DFT results

According to r2SCAN, Ca2VN3 (001) in #15 (11.5 Å slab) has an ionization potential of 4.6 eV.
At the r2SCAN level, the (010) surface of Pb3SSe2 in Immm (9.1 Å film) shows an ionization potential of 4.6 eV.
At the r2SCAN level, rocksalt MgS (001) (7.8 Å slab) shows an ionization potential of 5.8 eV.
At the PBEsol+D3(BJ) level, a sheet of Ga2SeS in P-3m1 (1 layer) (remark: doubtful) shows an ionization potential of 6.2 eV.
According to vdW-DF-cx, tetragonal ZrO2 (100) (7.2 Å slab) has an ionization potential of 6.0 eV.
At the PBEsol+D3 level, the (100) surface of orthorhombic MgSiN2 in Pna21 (10.6 Å film) shows an ionization potential of 4.7 eV.
At the HSE06@PBE level, an atomically thin sheet of HfZrS4 in #12 (1 layer thick) shows an ionization potential of 6.9 eV.
At the r2SCAN level, the (11-20) surface of wurtzite InN in P63mc (7.2 Å film) shows an ionization potential of 5.5 eV.